DFT results

fluorinated hexagonal La2O3(0001), with 15.0 F per nm², band of the skeletal bend at La bonded to five F and three O (mixed with the antisymmetric La-O stretch of O bonded to three La; the higher in wavenumber of 2 such; one mode per cell), 1.2 nm² surface cell by rev-vdW-DF2 (remark: such values missed their lab check in r2SCAN+rVV10; one of several forms of this termination) -> harmonic wavenumber 475 cm-1
rutile-structured TiO2 with 1 gallium substituted for titanium and 1 interstitially incorporated lithium per 8 formula units, lowest arrangement found, stress-free, space group P-1, the ideal rutile cell's axes a ≤ b, single domain at 0 K and fixed strain by PBEsol (remark: the same calculation in r2SCAN+rVV10 missed its lab check; undoped rutile TiO2 comes out much too soft) -> permittivity between fields of ±1 MV/cm (along b) 157, polarization induced by 1 MV/cm (along b) 13.85 μC/cm², energy density stored at 1 MV/cm (along b) 5.29 J/cm³
neutral P atom interacting with a neutral Ni atom in vacuum, lowest state found, referenced to the free atoms by scalar-relativistic CCSD(T) (remark: not checked against measurements) -> interaction energy (0.5 Å apart) 812.9 eV, interaction energy (0.6 Å apart) 470.1 eV, interaction energy (0.7 Å apart) 270.9 eV, interaction energy (0.8 Å apart) 152.5 eV, interaction energy (0.9 Å apart) 87.84 eV, interaction energy (1 Å apart) 52.11 eV
Si(110) surface with its remaining dangling bonds terminated by H, reaction BCl3(g) → BCl2* + Cl* (dissociative adsorption) at two bonded surface atoms (bare Si and bare Si), 1.25 nm² supercell by r2SCAN+rVV10 (remark: this method missed its lab check on barriers; a barrierless path may exist) -> activation barrier (from the adsorbed state) 0.04 eV, transition-state energy (relative to the separated reactants) -0.32 eV, reverse barrier 2.00 eV, overall barrier (largest rise from any state to a later one) 0.04 eV
interstitial H near the interface of HfO2/SiO2 on Si0.5Ge0.5(001) strained to Si, 6.7 Å into the Si0.5Ge0.5 from interface 1, the upper (001) face of Si0.5Ge0.5 against SiO2, bonded to 1 Ge + 1 Si at charge +1, bonded to 1 Si at charge -1, Fermi level at the VBM of Si0.5Ge0.5, against H2 molecules by r²SCAN (remark: one site in one model; not checked against measurements) -> formation energy (charge 0) 1.67 eV, formation energy (charge -1) 1.54 eV
paratellurite (tellurium(IV) oxide), substitutional C on the O site (C_O) by r²SCAN (remark: this charge state isn't settled) -> distance from the C atom to its nearest neighbour, O (charge +4) 1.26 Å, displacement of the C atom from the lattice site (charge +4) 1.34 Å, distance from the C atom to its nearest neighbour, O (charge +2) 1.20 Å, displacement of the C atom from the lattice site (charge +2) 0.59 Å, distance from the C atom to its nearest neighbour, Te (charge -2) 2.05 Å, displacement of the C atom from the lattice site (charge -2) 0.39 Å
CH3CCCCH3 adsorbed on the Al/Rh-terminated RhAl(110) surface by rev-vdW-DF2 -> net Bader charge on the adsorbate -1.20 e, work function change on adsorption (one adsorbate per 1.01 nm²) -0.60 eV, highest harmonic wavenumber of the adsorbate 2989 cm-1
EI fragmentation pathway BiCl + e⁻ → Bi⁺ + Cl + 2e⁻ (gas phase) by r2SCAN-D4//ωB97X-D3(BJ) (remark: not checked against measurements; an atom's spin-orbit lowering may be too small) -> thermochemical threshold energy at 0 K 10.64 eV
NiSi2 (nickel disilicide) [#225], freestanding (111) thin film (t = 4.97 nm), 48-atomic-layer slab, Si-terminated on both sides, unrelaxed spacing of 0.78 Å to the subsurface Ni layer by RPBE on rescaled r2SCAN geometries (remark: not checked against measurements) -> excess energy over the bulk crystal (0 K) 0.030 eV/atom, excess energy per nominal surface area (0 K) 0.89 J/m²
anatase (titanium(IV) oxide), vacancy–C defect pair (V_O–C_O), in the lowest-lying minimum on its diffusion path by HSE06 (remark: a rival form or path lies close; not checked against measurements) -> relaxation volume (charge 0) 8.5 Å³
gas-phase reaction AlCl2F → AlClF + Cl by RPBE//PBE0-D3(BJ) (remark: not checked against measurements) -> reaction enthalpy at 298 K 442.5 kJ/mol
a-SiO2 (4.1 OH/nm²), reaction O-H* + GaCl3 → O-GaCl2* + HCl, in-plane cell area 1.45 nm², pressure of the gas 10 Pa by transition-state theory on r2SCAN+rVV10 (remark: this method missed its lab check on sticking probabilities; one patch of a glass that a learned potential made; the reference surface relaxed to a lower form; the slab has a lower form) -> log10 of the reverse rate constant in s⁻¹ (250 °C) 12.3, log10 of the reaction probability per collision (250 °C) -0.1
the gas-phase reaction Te(OH) → Te + OH by a collision-limit estimate on PBE0-D3(BJ) (remark: not checked against measurements; spin-orbit coupling is treated only roughly) -> log10 of an upper bound on the high-pressure rate constant in s⁻¹ (200 °C) -11.8, log10 of an upper bound on the high-pressure rate constant in s⁻¹ (300 °C) -7.1, log10 of an upper bound on the high-pressure rate constant in s⁻¹ (400 °C) -3.7
gaseous ZnMe(OAc), name: (acetato)(methyl)zinc by PBE0-D3(BJ)//ωB97X-D3(BJ) (remark: not checked against measurements; the ion is at best metastable) -> adiabatic electron affinity 0.02 eV, anion vertical detachment energy 1.08 eV
δ-AuSn by r2SCAN + Boltzmann transport with electron-phonon scattering (remark: this method missed its lab check on Hall coefficients for a constant mean free path) -> ordinary weak-field Hall coefficient at 295 K (negative if electron-like) (field along a) -1.55 ×10⁻¹⁰ m³/C, ordinary weak-field Hall coefficient at 295 K (negative if electron-like) (field along c) -1.77 ×10⁻¹⁰ m³/C, ordinary weak-field Hall coefficient at 295 K (negative if electron-like) (averaged over directions) -1.62 ×10⁻¹⁰ m³/C, phonon-limited Hall mobility at 295 K (from the means over directions) 14 cm²/(V s)
zinc-blende GeSi [#216], substitutional P on the Ge site (P_Ge), ordered host, 1×10²⁰ defects per cm³ in charge state +1, excluding free-carrier scattering by r2SCAN + T-matrix and Boltzmann transport (remark: this method missed its lab check on dopants that give free carriers; the real, disordered material conducts heat much less well) -> mean phonon-defect scattering rate (0.5 THz) 0.0035 ns⁻¹, mean phonon-defect scattering rate (1 THz) 0.056 ns⁻¹, mean phonon-defect scattering rate (1.5 THz) 0.30 ns⁻¹, mean phonon-defect scattering rate (2 THz) 1.1 ns⁻¹, mean phonon-defect scattering rate (3 THz) 15 ns⁻¹, mean phonon-defect scattering rate (4 THz) 53 ns⁻¹